Computed values

Calculations on the CaY₂Cu₆ (101̄0) surface (P6/mmm) (film 12.5 angstroms in thickness) with DFT-r2SCAN yield a nearest-neighbor distance averaged over all atoms of 2.591 Å, a film thickness measured between the outermost atomic centers of 10.50 Å and a minimum interatomic distance of 2.390 Å.
With DFT-PBEsol, we obtain for a (110) film of OsAl (about 11 Å thick, with Ru for the outermost Os) a nearest-neighbor distance averaged over all atoms of 2.566 Å, a distance between the outermost atomic planes of 8.463 Å and a substituent–host NN distance in the slab of 2.539 Å.
Calculations on the D022 niobium trialuminide (100) surface (I4/mmm) (film 3.8 angstroms in thickness) with DFT-r2SCAN yield a nearest-neighbor distance averaged over all atoms of 2.644 Å, a film thickness measured between the outermost atomic centers of 1.958 Å and a minimum interatomic distance of 2.620 Å.
Calculations on the BaCaAu₂ (110) surface (P4/mmm) (film 8.0 angstroms in thickness) with DFT-r2SCAN yield a nearest-neighbor distance averaged over all atoms of 3.121 Å, a film thickness measured between the outermost atomic centers of 5.831 Å and a minimum interatomic distance of 2.985 Å.
With DFT-PBEsol, we obtain for the orthorhombic gadolinium nickelate (100) surface (film 5.5 angstroms in thickness) a nearest-neighbor distance averaged over all atoms of 1.916 Å, a film thickness measured between the outermost atomic centers of 4.587 Å and a minimum interatomic distance of 1.814 Å.
Calculations on the YAlSi₂ (101̄1) surface (P3̄m1) (film 13.5 angstroms in thickness) with DFT-r2SCAN yield a nearest-neighbor distance averaged over all atoms of 2.562 Å, a film thickness measured between the outermost atomic centers of 12.89 Å and a minimum interatomic distance of 2.370 Å.
With r2SCAN+D3(BJ), we obtain for an atomically thin sheet of Zr₃TiTe₈ (R3̄m) (1-layer slab) a nearest-neighbor distance averaged over all atoms of 2.845 Å, a distance between the outermost atomic planes of 3.586 Å and a unit cell dimension a of 7.895 Å.
Calculations on the VW₂GeSi₅ (110) surface (I4mm) (film 4.5 angstroms in thickness) with DFT-r2SCAN yield a nearest-neighbor distance averaged over all atoms of 2.502 Å, a film thickness measured between the outermost atomic centers of 3.058 Å and a minimum interatomic distance of 2.383 Å.
Calculations on the Fe₄CoPt₃ (100) surface (I4/mmm) (film 9.4 angstroms in thickness) with DFT-r2SCAN yield a nearest-neighbor distance averaged over all atoms of 2.554 Å, a film thickness measured between the outermost atomic centers of 8.017 Å and a minimum interatomic distance of 2.473 Å.
With DFT-PBEsol, we obtain for a slab cut parallel to the (001) plane of LaBiO₄ (film thickness ~10 Å, plane indexed on the ordered lattice, S replacing the outermost O atoms) a nearest-neighbor distance averaged over all atoms of 2.168 Å, a distance between the outermost atomic planes of 10.89 Å and a substituent–host NN distance in the slab of 2.436 Å.
Calculations on the (10-10) surface of Ca3AgGa3Sn2 (P-62m) (18.8 Å film) with DFT-r2SCAN yield a nearest-neighbor distance averaged over all atoms of 2.887 Å, a film thickness measured between the outermost atomic centers of 17.60 Å and a minimum interatomic distance of 2.782 Å.
Calculations on the PtNi₂Al₃ (101̄0) surface (P3̄m1) (film 10.8 angstroms in thickness) with DFT-r2SCAN yield a nearest-neighbor distance averaged over all atoms of 2.458 Å, a film thickness measured between the outermost atomic centers of 9.665 Å and a minimum interatomic distance of 2.343 Å.
With DFT-r2SCAN, we obtain for the (100) surface of Pd2Au8Al (C2/m) (20.7 Å film) a nearest-neighbor distance averaged over all atoms of 2.761 Å, a film thickness measured between the outermost atomic centers of 19.56 Å and a minimum interatomic distance of 2.623 Å.
With DFT-r2SCAN, we obtain for the Na₂ScO₆I (112̄0) surface (R3̄) (film 8.2 angstroms in thickness) a nearest-neighbor distance averaged over all atoms of 1.929 Å, a film thickness measured between the outermost atomic centers of 7.666 Å and a minimum interatomic distance of 1.783 Å.
With DFT-PBEsol, we obtain for the Co₅Pd (110) surface (P4/mmm) (film 5.4 angstroms in thickness) a nearest-neighbor distance averaged over all atoms of 2.402 Å, a film thickness measured between the outermost atomic centers of 3.941 Å and a minimum interatomic distance of 2.336 Å.
Calculations on the La₃Rh₂AgIn₃ (101̄0) surface (P6̄2m) (film 13.1 angstroms in thickness) with DFT-r2SCAN yield a nearest-neighbor distance averaged over all atoms of 2.868 Å, a film thickness measured between the outermost atomic centers of 11.98 Å and a minimum interatomic distance of 2.727 Å.
Calculations on the Cs₂KCrBr₆ (110) surface (Fm3̄m) (film 11.8 angstroms in thickness) with DFT-HSE06 yield a nearest-neighbor distance averaged over all atoms of 2.831 Å, a film thickness measured between the outermost atomic centers of 11.39 Å and a minimum interatomic distance of 2.464 Å.
Calculations on the zinc monoxide (110) surface (I4cm) (film 13.5 angstroms in thickness) with DFT-HSE06 yield a nearest-neighbor distance averaged over all atoms of 1.902 Å, a film thickness measured between the outermost atomic centers of 11.94 Å and a minimum interatomic distance of 1.846 Å.
Calculations on the Sc₃Sb₂Te (100) surface (C2/m) (film 14.5 angstroms in thickness) with DFT-r2SCAN yield a nearest-neighbor distance averaged over all atoms of 2.876 Å, a film thickness measured between the outermost atomic centers of 12.10 Å and a minimum interatomic distance of 2.791 Å.
With DFT-r2SCAN, we obtain for the Nb₃MoAl₂C₂ (112̄0) surface (P3m1) (film 4.6 angstroms in thickness) a nearest-neighbor distance averaged over all atoms of 2.248 Å, a film thickness measured between the outermost atomic centers of 3.107 Å and a minimum interatomic distance of 2.033 Å.
With DFT-r2SCAN, we obtain for the Mg₂Au₃Bi (101) surface (P4/mmm) (film 9.5 angstroms in thickness) a nearest-neighbor distance averaged over all atoms of 2.776 Å, a film thickness measured between the outermost atomic centers of 8.027 Å and a minimum interatomic distance of 2.691 Å.
With DFT-r2SCAN, we obtain for the Hg₃S₂Se (112̄0) surface (P3m1) (film 8.4 angstroms in thickness) a nearest-neighbor distance averaged over all atoms of 2.510 Å, a film thickness measured between the outermost atomic centers of 7.070 Å and a minimum interatomic distance of 2.479 Å.
With DFT-r2SCAN, we obtain for the Pt₄Pd₃ (100) surface (Immm) (film 5.5 angstroms in thickness) a nearest-neighbor distance averaged over all atoms of 2.657 Å, a film thickness measured between the outermost atomic centers of 4.380 Å and a minimum interatomic distance of 2.628 Å.
With DFT-r2SCAN, we obtain for the PdNiSn (010) surface (P2₁/m) (film 9.4 angstroms in thickness) a nearest-neighbor distance averaged over all atoms of 2.566 Å, a film thickness measured between the outermost atomic centers of 7.715 Å and a minimum interatomic distance of 2.493 Å.